Computed values

* monoclinic ZrSiGeO6 (P2): r²SCAN (remark: doubtful: it includes the strain energy of another functional's geometry) ΔE_mix vs. C222 ZrSi2O6 and C222 ZrGe2O6 4.456 meV atom⁻¹